Calculated properties

[r2SCAN] tetragonal AlTa (I4_1/amd, No. 141): density of states within about 0.2 eV of the Fermi level = 0.523 states/eV per atom, mean Fermi velocity = 5.342 10⁵ m/s
[PBEsol] tetragonal Ru2HfSi2 (I4/mmm, No. 139): density of states within about 0.2 eV of the Fermi level = 0.362 states/eV per atom, shear modulus (Hill average) = 84.03 GPa, Young's modulus (Hill average) = 222.4 GPa, elastic constant C11 = 314.4 GPa, elastic constant C12 = 164.9 GPa, elastic constant C13 = 149.0 GPa
[PBEsol] tetragonal AlTaY(100) slab (P4/nmm, No. 129), 10.1-Å-thick slab: density of states within about 0.2 eV of the Fermi level = 1.069 states/eV per atom
[r2SCAN+rVV10+SOC] tetragonal ZnMgSr(101) slab (P4/nmm, No. 129), 7.9-Å-thick slab: density of states within about 0.2 eV of the Fermi level = 0.748 states/eV per atom
[HSE06] tetragonal SnMg4Sb(101) slab (P4/mmm, No. 123), 3.9-Å-thick slab: density of states within about 0.2 eV of the Fermi level = 0.402 states/eV per atom
[BLYP] trigonal Ga2ZnAu2La (P-3m1, No. 164): density of states within about 0.2 eV of the Fermi level = 0.479 states/eV per atom
[r2SCAN] monoclinic NiGeP3(010) slab (Cc, No. 9), 21.1-Å-thick slab: density of states within about 0.2 eV of the Fermi level = 0.282 states/eV per atom
[PBEsol] tetragonal AlMn2Si (P4/mmm, No. 123): density of states within about 0.2 eV of the Fermi level = 0.956 states/eV per atom, mean Fermi velocity = 2.682 10⁵ m/s, spin polarisation near the Fermi level = -75.47 %, shear modulus (Hill average) = 78.67 GPa, Young's modulus (Hill average) = 208.3 GPa, elastic constant C11 = 252.6 GPa
[PBEsol] tetragonal CuPdPtHf (I-4m2, No. 119): density of states within about 0.2 eV of the Fermi level = 0.358 states/eV per atom, mean Fermi velocity = 5.578 10⁵ m/s, shear modulus (Hill average) = 78.94 GPa, Young's modulus (Hill average) = 209.8 GPa, elastic constant C11 = 259.4 GPa, elastic constant C12 = 177.5 GPa
[r2SCAN] orthorhombic InCu2(001) slab (Cmcm, No. 63), 8.5-Å-thick slab: density of states within about 0.2 eV of the Fermi level = 0.372 states/eV per atom
[HSE03] WRuNi2 (I-4m2): density of states within about 0.2 eV of the Fermi level = 0.529 states/eV per atom, mean Fermi velocity = 4.449 10⁵ m/s
[MS1] rhombohedral GaTi2C(11-20) slab (R-3m, No. 166), 6.1-Å-thick slab: density of states within about 0.2 eV of the Fermi level = 0.738 states/eV per atom
[r2SCAN] orthorhombic iron tetraboride(001) slab, 9.0-Å-thick slab: density of states within about 0.2 eV of the Fermi level = 0.168 states/eV per atom, spin polarisation near the Fermi level = -4.60 %, largest spin moment on one atom = 1.220 μB
[TASK] tetragonal AlZnCuPd(110) slab (P4mm, No. 99), 12.9-Å-thick slab (remark: doubtful): density of states within about 0.2 eV of the Fermi level = 0.276 states/eV per atom
[HSE06] orthorhombic InAu3Y3Mg2(010) slab (Amm2, No. 38), 13.0-Å-thick slab: density of states within about 0.2 eV of the Fermi level = 0.686 states/eV per atom
[PBEsol] Zn4ScLa5, (110)-oriented slab, approx. thickness 8 Å, Hg instead of the outermost Zn: density of states within about 0.2 eV of the Fermi level = 1.159 states/eV per atom
[r2SCAN] tetragonal Al3Co2Mn(110) slab (P4/mmm, No. 123), 6.0-Å-thick slab: density of states within about 0.2 eV of the Fermi level = 0.511 states/eV per atom, spin polarisation near the Fermi level = -27.72 %, largest spin moment on one atom = 3.807 μB
[r2SCAN] monoclinic Au2Y3Ge4 (C2/m, No. 12): density of states within about 0.2 eV of the Fermi level = 0.366 states/eV per atom
[PBEsol] orthorhombic In2PtBa(110) slab (Cmcm, No. 63), 8.4-Å-thick slab: density of states within about 0.2 eV of the Fermi level = 0.565 states/eV per atom
[HSE06] monoclinic FeY2C2(001) slab (C2/m, No. 12), 11.3-Å-thick slab: density of states within about 0.2 eV of the Fermi level = 0.214 states/eV per atom, spin polarisation near the Fermi level = 2.68 %, largest spin moment on one atom = 2.304 μB
[PBEsol] YPdNiIn, (110) film, about 9 Å thick: density of states within about 0.2 eV of the Fermi level = 0.622 states/eV per atom
[HSE06] HfIrCoAl (F-43m), (110) surface, 4.3 Å film: density of states within about 0.2 eV of the Fermi level = 0.318 states/eV per atom, spin polarisation near the Fermi level = -8.02 %, largest spin moment on one atom = 1.650 μB
[HSE06] tetragonal AlCo2W (P4/mmm, No. 123): density of states within about 0.2 eV of the Fermi level = 0.216 states/eV per atom, mean Fermi velocity = 7.672 10⁵ m/s
[rMS-RPBEl] SnNbTiHf, (110)-oriented slab, approx. thickness 12 Å, Pb instead of the outermost Sn: density of states within about 0.2 eV of the Fermi level = 0.967 states/eV per atom